Relaxed structures from a DFT study of Mg on Si's site at the Si core of the 30° Shockley partial in SiC (F-43m)

They can include metastable forms and reference structures, such as a clean host or a free molecule. Learned potentials proposed many of the starting structures, and made any amorphous part.

The defect in the dipole's cell (C288MgSi287), relaxed in r2SCAN:
576
Lattice="16.4965 -15.1155 0.7512 15.6266 15.1155 -0.6638 0 0 12.3218" pbc="T T T"
C 9.606 7.227 -0.274
Si 20.339 5.351 -0.159
C 20.321 7.226 -0.169
Si 11.401 7.856 -0.191
Si 22.092 7.858 -0.224
C 11.417 9.751 -0.175
Si 13.271 2.826 -0.088
Si 18.615 2.833 -0.069
C 13.222 4.71 -0.141
C 18.572 4.714 -0.117
Si 15.002 5.339 -0.12
C 14.986 7.223 -0.134
Si 16.764 7.853 -0.128
C 16.769 9.737 -0.108
Si 13.218 10.371 -0.117
Si 18.545 10.364 -0.125
C 13.266 12.25 -0.056
C 18.568 12.248 -0.076
Si 11.667 0.301 0.043
Si 16.937 0.312 0.041
C 16.854 2.197 -0.047
Si 15.064 12.906 -0.03
C 9.975 -0.362 0.116
C 15.177 -0.318 0.056
Si 9.987 -2.251 0.229
Si 20.638 -2.198 0.189
C 22.509 -5.347 0.319
C 24.293 -2.799 0.332
Si 8.252 -4.814 0.366
Si 24.3 -4.706 0.386
C 8.273 -2.994 0.359
C 6.463 -5.394 0.454
Si 4.704 -2.234 0.545
Si 26.118 -2.221 0.579
C 26.165 -0.378 0.655
C 4.739 -0.338 0.655
Si 3.051 0.318 0.737
C 31.715 -0.317 0.812
Si 29.948 0.307 0.897
C 3.239 2.21 0.908
Si 5.058 2.818 0.971
C 5.098 4.712 1.057
Si 24.774 0.496 1.205
Si 26.57 2.914 1.164
C 26.541 4.789 1.155
Si 6.903 5.315 1.189
Si 8.707 7.869 1.241
C 7.37 -0.502 1.258
C 8.786 2.145 1.317
C 24.783 2.309 1.276
C 10.525 4.701 1.329
Si 22.999 5.381 1.296
C 22.986 7.249 1.3
Si 10.565 2.809 1.385
Si 21.265 2.855 1.415
C 15.903 4.71 1.43
C 21.236 4.731 1.374
Si 12.312 5.335 1.381
Si 17.675 5.342 1.421
C 12.303 7.225 1.362
C 17.657 7.223 1.408
Si 14.091 7.853 1.402
Si 19.43 7.853 1.381
C 14.103 9.739 1.425
C 19.429 9.731 1.397
Si 15.888 10.374 1.442
C 14.181 2.195 1.476
C 19.516 2.205 1.476
Si 15.95 2.827 1.479
C 15.93 12.262 1.5
Si 17.717 12.897 1.491
C 12.525 -0.324 1.621
C 17.85 -0.317 1.594
C 23.179 -0.288 1.599
Si 9.001 0.269 1.571
Si 14.279 0.311 1.587
Si 19.602 0.322 1.571
C 14.408 -12.899 1.691
Si 16.184 -12.273 1.668
C 16.236 -10.377 1.728
Si 18.018 -9.755 1.74
Si 16.22 -4.718 1.74
C 16.174 -2.831 1.691
Si 12.608 -2.209 1.707
Si 17.943 -2.204 1.69
Si 12.697 -9.73 1.781
C 18.032 -7.862 1.765
C 12.691 -7.848 1.795
Si 14.467 -7.227 1.766
Si 19.818 -7.241 1.801
C 14.446 -5.342 1.753
C 19.81 -5.345 1.784
Si 10.887 -4.733 1.816
Si 21.597 -4.719 1.832
C 10.854 -2.851 1.781
C 21.565 -2.818 1.772
Si 7.358 -2.303 1.839
Si 23.355 -2.187 1.812
C 23.413 -7.89 1.92
Si 9.137 -7.245 1.897
C 9.123 -5.378 1.909
C 25.213 -5.335 1.964
Si 5.574 -4.763 2.008
C 5.589 -2.893 2.034
Si 27.018 -4.707 2.102
Si 5.799 0.273 2.112
C 27.042 -2.796 2.164
Si 28.902 -2.188 2.247
C 2.196 -0.326 2.271
Si 0.445 0.312 2.316
C 29.178 -0.384 2.382
Mg 27.248 0.318 2.457
C 5.99 2.153 2.502
C 27.392 2.395 2.677
Si 25.671 5.387 2.734
Si 7.816 2.743 2.78
Si 23.884 2.913 2.835
C 7.813 4.662 2.767
C 23.888 4.768 2.82
Si 9.606 5.319 2.841
C 9.606 7.226 2.807
C 13.219 4.707 2.939
Si 20.34 5.353 2.92
C 14.987 7.222 2.946
C 20.323 7.231 2.91
Si 11.4 7.858 2.885
Si 22.094 7.867 2.853
C 11.414 9.754 2.9
C 11.483 2.184 2.969
C 16.856 2.197 3.031
C 22.152 2.232 2.959
Si 13.265 2.82 2.994
Si 18.614 2.834 3.009
C 18.573 4.716 2.961
Si 15.001 5.337 2.961
Si 16.767 7.854 2.951
C 16.776 9.74 2.971
Si 13.214 10.372 2.967
Si 18.556 10.369 2.954
C 13.255 12.249 3.038
C 18.6 12.258 3.002
C 15.192 -0.32 3.132
C 20.497 -0.311 3.135
Si 11.584 0.303 3.135
Si 16.943 0.313 3.117
Si 22.219 0.361 3.079
Si 15.05 12.905 3.054
C 17.064 -12.904 3.195
Si 18.856 -12.277 3.208
C 13.511 -2.838 3.246
Si 15.27 -2.205 3.219
C 9.791 -0.343 3.216
Si 13.522 -12.242 3.258
C 18.906 -10.384 3.281
C 13.588 -10.344 3.303
Si 20.7 -9.767 3.337
Si 15.354 -9.736 3.279
C 15.361 -7.848 3.301
Si 11.802 -7.232 3.349
Si 17.138 -7.23 3.302
C 11.784 -5.354 3.341
C 17.122 -5.342 3.289
Si 13.551 -4.721 3.294
Si 18.9 -4.72 3.307
C 18.855 -2.83 3.255
Si 9.943 -2.218 3.314
Si 20.629 -2.2 3.273
C 10.029 -7.863 3.41
C 20.718 -7.869 3.355
Si 22.512 -7.248 3.432
C 22.512 -5.34 3.402
C 24.301 -2.776 3.421
C 6.455 -5.375 3.533
Si 8.217 -4.734 3.452
Si 24.306 -4.696 3.47
C 8.179 -2.817 3.451
Si 4.767 -2.243 3.62
Si 26.132 -2.191 3.73
C 4.952 -0.35 3.712
Si 3.149 0.302 3.801
C 31.674 -0.318 3.933
Si 29.909 0.308 3.932
C 3.264 2.198 3.983
Si 5.073 2.808 4.045
C 5.104 4.707 4.13
C 26.179 -0.379 4.156
Si 26.558 2.927 4.207
C 26.533 4.796 4.274
Si 6.905 5.315 4.266
Si 8.707 7.869 4.321
Si 24.715 0.514 4.39
C 8.752 2.126 4.417
C 24.765 2.32 4.37
C 10.518 4.691 4.412
Si 22.994 5.387 4.376
C 12.301 7.222 4.44
C 22.984 7.252 4.374
Si 10.552 2.795 4.473
Si 21.255 2.856 4.503
C 15.904 4.709 4.51
C 21.232 4.732 4.454
Si 12.309 5.33 4.461
Si 17.676 5.341 4.501
C 17.657 7.222 4.488
Si 14.091 7.849 4.482
Si 19.43 7.851 4.462
C 14.106 9.735 4.504
C 19.428 9.728 4.481
Si 15.891 10.37 4.52
Si 14.283 0.309 4.648
C 14.183 2.194 4.554
C 19.508 2.205 4.557
Si 15.951 2.826 4.558
C 15.935 12.258 4.573
Si 17.722 12.896 4.562
Si 16.179 -12.272 4.745
C 12.533 -0.327 4.669
C 17.836 -0.319 4.675
C 23.122 -0.279 4.657
Si 19.583 0.321 4.656
C 14.402 -12.902 4.766
C 16.232 -10.377 4.809
Si 18.016 -9.753 4.821
C 18.031 -7.86 4.845
Si 14.465 -7.228 4.846
C 14.444 -5.343 4.837
Si 16.217 -4.719 4.822
C 10.855 -2.856 4.836
C 16.17 -2.833 4.774
Si 12.608 -2.212 4.774
Si 17.937 -2.205 4.772
Si 8.93 0.261 4.823
Si 12.693 -9.728 4.858
C 12.689 -7.847 4.881
Si 19.818 -7.239 4.882
C 19.81 -5.344 4.865
Si 10.887 -4.736 4.883
Si 21.597 -4.715 4.914
C 21.561 -2.816 4.855
Si 23.348 -2.169 4.895
C 23.414 -7.889 4.998
Si 9.136 -7.247 4.959
C 9.124 -5.381 4.954
C 25.215 -5.335 5.045
Si 5.572 -4.769 5.099
C 5.577 -2.902 5.147
Si 7.336 -2.296 5.101
Si 27.024 -4.729 5.186
C 27.058 -2.84 5.261
Si 28.871 -2.214 5.325
C 2.212 -0.324 5.318
Si 0.458 0.316 5.372
Si 5.723 0.29 5.364
C 28.979 -0.315 5.475
Si 27.231 0.352 5.576
C 5.958 2.177 5.601
C 7.343 -0.49 5.681
C 27.368 2.24 5.73
C 7.808 4.671 5.848
Si 25.655 5.406 5.821
Si 7.797 2.758 5.871
Si 23.871 2.931 5.927
C 23.875 4.789 5.901
Si 9.604 5.32 5.923
C 9.607 7.227 5.887
Si 22.092 7.859 5.934
C 11.501 2.185 6.047
C 22.144 2.23 6.04
C 13.223 4.709 6.019
C 18.572 4.714 6.043
Si 15.003 5.337 6.041
Si 20.338 5.351 6.003
C 14.987 7.221 6.027
C 20.321 7.226 5.991
Si 11.404 7.852 5.967
Si 16.766 7.851 6.032
C 11.423 9.745 5.982
Si 13.22 10.372 6.042
Si 18.547 10.362 6.035
C 16.852 2.196 6.114
Si 13.272 2.825 6.072
Si 18.613 2.832 6.094
C 16.771 9.735 6.052
C 18.57 12.246 6.084
C 13.266 12.263 6.106
Si 15.067 12.898 6.128
C 15.175 -0.319 6.216
C 20.476 -0.308 6.21
Si 11.668 0.3 6.204
Si 16.933 0.311 6.201
Si 22.206 0.35 6.163
C 17.069 -12.903 6.269
Si 13.531 -12.269 6.321
Si 18.862 -12.277 6.283
C 13.499 -2.834 6.328
C 18.85 -2.833 6.334
Si 15.263 -2.205 6.301
C 9.976 -0.363 6.277
C 13.565 -10.375 6.381
C 18.909 -10.384 6.356
Si 15.346 -9.751 6.357
Si 20.703 -9.77 6.414
C 15.354 -7.86 6.381
C 20.721 -7.87 6.435
Si 11.796 -7.226 6.431
Si 17.134 -7.236 6.382
C 11.775 -5.346 6.423
C 17.118 -5.347 6.37
Si 13.545 -4.719 6.375
Si 18.898 -4.722 6.388
Si 9.988 -2.251 6.39
Si 20.621 -2.196 6.353
C 10.017 -7.84 6.498
Si 22.515 -7.246 6.512
C 22.517 -5.335 6.481
Si 8.252 -4.814 6.527
Si 24.314 -4.688 6.549
C 8.273 -2.994 6.52
C 24.316 -2.76 6.498
C 6.463 -5.394 6.612
Si 4.706 -2.235 6.705
Si 26.154 -2.169 6.791
C 4.741 -0.338 6.817
Si 3.053 0.317 6.898
C 31.679 -0.321 6.986
Si 29.922 0.319 7.025
C 26.309 -0.274 7.109
C 3.241 2.21 7.07
Si 5.059 2.819 7.133
C 5.099 4.713 7.218
Si 26.528 2.903 7.298
C 26.542 4.773 7.334
C 7.372 -0.502 7.418
C 24.749 2.353 7.429
Si 6.904 5.316 7.35
Si 8.708 7.869 7.401
C 8.787 2.144 7.478
Si 10.566 2.809 7.546
C 10.525 4.7 7.489
C 21.232 4.732 7.538
Si 12.314 5.333 7.541
Si 22.991 5.395 7.461
C 12.305 7.221 7.521
C 22.982 7.259 7.461
Si 19.431 7.852 7.542
C 14.181 2.195 7.638
C 19.511 2.205 7.642
Si 15.95 2.826 7.642
Si 21.261 2.853 7.586
C 15.904 4.709 7.591
Si 17.676 5.341 7.583
C 17.657 7.223 7.569
Si 14.092 7.851 7.562
C 14.106 9.74 7.584
C 19.43 9.73 7.558
Si 15.892 10.37 7.601
Si 17.72 12.894 7.65
C 23.085 -0.309 7.679
Si 9.002 0.269 7.732
Si 14.28 0.31 7.749
Si 19.586 0.32 7.737
C 15.934 12.259 7.658
C 14.401 -12.902 7.842
Si 16.186 -12.274 7.823
C 12.526 -0.324 7.783
C 17.838 -0.319 7.759
Si 24.732 0.53 7.757
C 16.23 -10.381 7.888
Si 18.017 -9.757 7.901
Si 12.692 -9.736 7.937
C 18.03 -7.864 7.925
Si 14.464 -7.231 7.925
C 14.444 -5.346 7.914
C 19.808 -5.348 7.944
Si 16.216 -4.721 7.901
C 10.854 -2.85 7.942
C 16.169 -2.834 7.853
C 21.553 -2.825 7.931
Si 12.608 -2.209 7.869
Si 17.936 -2.206 7.852
C 12.689 -7.854 7.957
Si 19.817 -7.242 7.962
Si 10.886 -4.732 7.978
Si 21.595 -4.717 7.993
Si 7.359 -2.303 8
Si 23.332 -2.165 7.956
C 23.415 -7.888 8.08
Si 9.134 -7.239 8.062
C 9.122 -5.374 8.072
C 25.219 -5.333 8.123
Si 5.575 -4.764 8.168
C 5.591 -2.894 8.195
Si 27.027 -4.729 8.26
C 27.066 -2.836 8.324
Si 5.801 0.273 8.272
Si 28.888 -2.215 8.405
C 2.192 -0.326 8.427
Si 0.442 0.315 8.472
C 29.04 -0.321 8.551
Si 27.314 0.33 8.634
C 5.991 2.153 8.663
C 27.382 2.231 8.803
Si 7.817 2.743 8.94
C 7.813 4.662 8.927
Si 25.664 5.389 8.896
Si 23.893 2.949 9.001
C 23.877 4.8 8.985
Si 9.606 5.318 9.002
C 9.607 7.224 8.967
Si 11.404 7.85 9.046
Si 22.093 7.87 9.017
C 11.483 2.184 9.13
C 22.165 2.226 9.121
C 13.219 4.707 9.101
C 18.573 4.716 9.125
Si 15.001 5.336 9.122
Si 20.34 5.354 9.084
C 14.987 7.222 9.107
C 20.322 7.232 9.073
Si 16.767 7.853 9.113
C 11.421 9.742 9.059
C 16.777 9.74 9.132
Si 13.217 10.37 9.125
Si 18.557 10.368 9.115
Si 22.227 0.334 9.231
C 16.856 2.197 9.196
Si 13.265 2.82 9.156
Si 18.616 2.834 9.175
C 13.26 12.26 9.19
C 18.601 12.258 9.162
Si 15.06 12.897 9.214
C 15.193 -0.32 9.297
C 20.49 -0.311 9.3
Si 11.585 0.303 9.297
Si 16.944 0.312 9.284
C 17.062 -12.904 9.353
Si 13.536 -12.264 9.406
Si 18.857 -12.277 9.367
C 18.905 -10.384 9.442
Si 15.348 -9.749 9.438
C 17.118 -5.347 9.45
C 13.51 -2.839 9.408
C 18.852 -2.833 9.415
Si 15.27 -2.206 9.382
Si 20.625 -2.199 9.434
C 9.792 -0.342 9.378
C 13.568 -10.373 9.461
Si 20.701 -9.766 9.498
C 15.353 -7.859 9.461
C 20.72 -7.867 9.516
Si 11.802 -7.234 9.511
Si 17.134 -7.236 9.462
C 11.785 -5.355 9.502
Si 13.551 -4.722 9.455
Si 18.898 -4.722 9.467
Si 9.943 -2.218 9.475
C 10.03 -7.862 9.573
Si 22.515 -7.244 9.592
C 22.519 -5.333 9.56
Si 8.216 -4.73 9.614
Si 24.317 -4.684 9.627
C 8.178 -2.814 9.613
C 24.329 -2.751 9.571
C 6.455 -5.373 9.696
Si 4.768 -2.244 9.781
Si 26.188 -2.19 9.863
C 4.953 -0.351 9.87
Si 3.152 0.302 9.958
C 26.442 -0.319 10.147
C 31.666 -0.324 10.074
Si 29.921 0.316 10.129
Si 24.796 0.519 10.138
C 3.264 2.198 10.142
Si 5.074 2.808 10.205
C 5.104 4.707 10.29
Si 26.552 2.904 10.389
C 26.552 4.773 10.412
Si 6.905 5.314 10.426
C 24.791 2.337 10.516
Si 22.994 5.392 10.542
C 22.983 7.256 10.541
Si 8.706 7.866 10.48
C 8.752 2.126 10.578
Si 10.551 2.796 10.634
C 10.517 4.691 10.573
C 21.235 4.731 10.617
Si 12.309 5.33 10.624
C 12.3 7.222 10.603
Si 14.091 7.85 10.642
Si 19.429 7.852 10.624
C 19.427 9.729 10.643
C 14.183 2.195 10.716
C 19.517 2.205 10.722
Si 15.951 2.827 10.72
Si 21.269 2.852 10.659
C 15.903 4.71 10.671
Si 17.675 5.342 10.663
C 17.656 7.223 10.65
C 14.105 9.736 10.663
Si 15.891 10.37 10.681
C 15.936 12.258 10.734
Si 17.723 12.897 10.722
C 12.533 -0.327 10.831
C 17.847 -0.318 10.845
C 23.21 -0.277 10.793
Si 14.283 0.31 10.811
Si 19.599 0.322 10.82
C 14.4 -12.902 10.925
Si 16.184 -12.271 10.907
C 16.173 -2.833 10.936
Si 12.609 -2.211 10.936
Si 17.941 -2.204 10.934
C 16.229 -10.379 10.969
Si 18.015 -9.753 10.982
Si 12.698 -9.733 11.022
C 12.692 -7.852 11.04
C 18.03 -7.861 11.006
Si 14.466 -7.23 11.008
Si 19.818 -7.239 11.042
C 14.445 -5.345 10.997
C 19.811 -5.344 11.024
Si 10.887 -4.735 11.044
Si 16.218 -4.719 10.983
C 10.855 -2.856 10.997
C 21.569 -2.814 11.008
Si 23.361 -2.16 11.041
Si 8.929 0.262 10.984
Si 9.135 -7.243 11.118
C 9.123 -5.378 11.114
Si 21.6 -4.713 11.072
C 23.414 -7.891 11.158
C 25.214 -5.339 11.203
Si 5.571 -4.768 11.262
Si 27.024 -4.741 11.34
C 5.577 -2.902 11.309
Si 7.335 -2.295 11.262
C 27.06 -2.861 11.403
Si 28.881 -2.217 11.497
C 2.216 -0.324 11.469
Si 0.466 0.317 11.528
Si 5.722 0.29 11.525
C 29.029 -0.324 11.652
Si 27.288 0.329 11.705
C 7.342 -0.49 11.842
C 5.957 2.177 11.762
C 27.39 2.225 11.895
Si 7.797 2.758 12.032
C 7.807 4.67 12.009
Si 25.664 5.402 11.97
Si 23.908 2.915 12.062
C 23.887 4.777 12.061
Si 9.604 5.321 12.083
C 11.5 2.185 12.208
C 22.171 2.233 12.199
Si 22.267 0.359 12.293
C 17.069 -12.901 12.427
Si 18.861 -12.277 12.443
C 20.528 -0.308 12.377
Si 13.541 -12.27 12.499
C 13.57 -10.375 12.544
C 18.908 -10.385 12.516
Si 15.349 -9.749 12.522
C 15.356 -7.859 12.543
Si 17.136 -7.235 12.544
C 17.122 -5.345 12.531
Si 13.547 -4.718 12.536
Si 18.902 -4.72 12.548
C 13.501 -2.833 12.489
C 18.861 -2.829 12.495
Si 15.265 -2.204 12.462
Si 20.702 -9.771 12.575
C 20.718 -7.873 12.595
C 10.021 -7.842 12.647
Si 11.799 -7.226 12.591
C 11.776 -5.346 12.582
Si 22.51 -7.252 12.672
